MACE-MPA-0 (machine-learned potential) gives a neutral Mn vacancy in YMn2B2 (I4/mmm) (25-atom cell, from the pure elements) a formation energy of 2.4 eV.

DFT-PBEsol gives a neutral O vacancy (next to 2 Ni and 2 Zn) in NiZn2O4 (Imma) (28-atom cell, from the pure elements) a formation energy of 1.9 eV.

DFT (r2SCAN) predicts that a neutral native Ti interstitial in MnTi4Se8 (I-4m2) (26-atom supercell, referenced to the pure elements) (remark: doubtful) has a formation energy of -1.2 eV.

r2SCAN+rVV10 gives a neutral missing Co atom (next to 8 Co and 4 Cr) in Co3Cr (P4/mmm) (32-site supercell, μ_Co at the Co-rich limit) a formation energy of 2.1 eV.

MACE-MPA-0 (machine-learned potential) gives a neutral native Mg interstitial in AuMg2 (Pnma) (24-site supercell, μ_Mg at the Mg-rich limit) (remark: doubtful: the cell, or its vacuum, may be too small for this result) a formation energy of 1.5 eV.

hybrid DFT (HSE06) predicts that neutral H in an interstitial position in Pd7Co (Fm-3m) (32-site supercell, μ_Pd at the Pd-rich limit) (remark: doubtful: it includes the strain energy of another functional's geometry) has a formation energy of 0.1 eV.

r2SCAN+SOC gives neutral Cu in an interstitial position in orthorhombic perovskite PbBaO3 (30-atom supercell, referenced to the pure elements) (remark: doubtful: it includes the strain energy of another functional's geometry) a formation energy of 1.7 eV.

BLYP gives a neutral Pt-on-Ag antisite (8-fold site) in PtAg3F7 (Cm) (33-atom supercell, referenced to the pure elements) (remark: doubtful: it includes the strain energy of another functional's geometry) a formation energy of 2.7 eV.